Calculated properties

Formula  Symmetry  Case  Functional  Remark  Result
C2H12Ga2N2  P21/c  -  r2SCAN+D3(BJ)  doubtful  harmonic mean of the directional hole effective masses 2.434 m₀
rhombohedral Ti2Zr2CN3  R-3m  -  r²SCAN  -  calculated density 6.233 g/cm3; average nearest-neighbor distance 2.210 Å; lattice constant a 3.160 Å; cell parameter along the c axis 30.69 Å; average Ti-site bond length (6 nearest neighbors) 2.174 Å
SrRhAs  P213  -  GGA-PBEsol  -  formation enthalpy -0.86 eV per atom
FeS  P63/mmc  -  MS-PBEl  -  electronic density of states near the Fermi level (within about 0.2 eV) 0.709 states/eV per atom
rhombohedral In3Ga3PAs5  R3  +0.5% uniaxial strain along [0001]  MACE-MPA-0 (machine-learned potential)  -  V/N 26.4 A^3/atom
rhombohedral Co3Pt2Ni3  R-3m  -  GGA-PBEsol  -  V/N 11.9 A^3/atom
orthorhombic C2H2N2S  Pnma  -  r2SCAN+D3(BJ)  -  calculated density 1.462 g/cm3; average nearest-neighbor distance 1.191 Å; lattice constant a 9.784 Å; lattice parameter b 6.042 Å; cell parameter along the c axis 6.618 Å; mean first-shell distance at the S site 1.659 Å
monoclinic AgInSn  C2/m  -  GGA-PBEsol  -  formation enthalpy 0.04 eV per atom
monoclinic PbHg3Te4  Pm  -  PET-MAD-S 1.6 (machine-learned potential)  -  V/N 38.2 A^3/atom
trigonal CsMgIrCl6  P312  -  GGA-PBEsol  -  refractive index at 193 nm 1.709; extinction coefficient κ (λ = 193 nm) 0.941; long-wavelength index of refraction (isotropic average) 1.746; birefringence (ne − no) -0.140
trigonal MnSe  P-3m1  -2% biaxial strain in the (0001) plane  PBEsol+DMFT  -  largest long-lived d-shell local moment in the paramagnetic state 4.727 μ_B; maximum equal-time d-shell moment 4.755 μ_B
NaNCO  Cm  -  DD-r2SCANH  -  computed band gap Eg 8.76 eV
tetragonal Ti6CoAg  I4/mmm  -  GGA-PBEsol  without LO-TO splitting  ω_max(Γ) 297 cm^-1
Nb2S3Te  -  ultrathin sheet, +1.6% uniaxial strain along a shortest lattice vector, other dimensions held  mBEEF  -  computed band gap Eg 0.00 eV
Zr2PtNi  Amm2  -  LDA  -  electronic density of states near the Fermi level (within about 0.2 eV) 0.612 states/eV per atom; ⟨vF⟩ 3.494 10⁵ m/s
monoclinic Pb3Sn2CdTe6  C2/m  at 1.5 GPa  HSE  -  longest Cd–X distance (X = first-shell neighbor) 3.073 Å; ΔV/V -3.147 %